DFT results

| compound | space group | theory | result |
|---|---|---|---|
| CoO6PdTe | P-31c | r2SCAN+U | Te 5p orbital occupancy per atom 1.2; tellurium 5p band centre (filled states only, valence band top at zero) -6.00 eV; O 2p orbital occupancy per atom 5.0; oxygen 2p band centre (filled states only, valence band top at zero) -3.30 eV |
| Br5GaIn4 | I4/m | r2SCAN+rVV10 | In 5s orbital occupancy per atom 1.9; indium 5s band centre (filled states only, valence band top at zero) -3.11 eV; In 5p orbital occupancy per atom 0.9; Ga 4s orbital occupancy per atom 1.9; gallium 4s band centre (filled states only, valence band top at zero) -3.61 eV; Ga 4p orbital occupancy per atom 1.0 |
| Ba3MgO9Ru2 | P-3m1 | r2SCAN | Ba 5p orbital occupancy per atom 5.9; barium 5p band centre (filled states only, valence band top at zero) -10.78 eV; Ru 4d orbital occupancy per atom 5.6; ruthenium 4d band centre (filled states only, valence band top at zero) -4.21 eV; O 2p orbital occupancy per atom 5.1; oxygen 2p band centre (filled states only, valence band top at zero) -2.74 eV |
| Nb2CoSi2 | Immm | r2SCAN | Nb 4d orbital occupancy per atom 4.4; Nb 4d-band center vs. E_F (occupied states) -2.61 eV; Co 3d orbital occupancy per atom 8.0; Co 3d-band center vs. E_F (occupied states) -2.06 eV; Si 3p orbital occupancy per atom 2.8; Si 3p-band center vs. E_F (occupied states) -4.27 eV |